c-In2O3, Zn substituting for In complexed with Zr substituting for In, q = +1, S = 1/2, 6-fold and 6-fold coordinated In sites with mean O–In distances of 2.19 and 2.19 Å, approximate C1 symmetry; DD-PBE0 on HSE06 geometries; net spin on all the In atoms -0.02 electrons; net spin on all the O atoms 1.02 electrons; net spin on all the Zn atoms 0.00 electrons; net spin on all the Zr atoms 0.00 electrons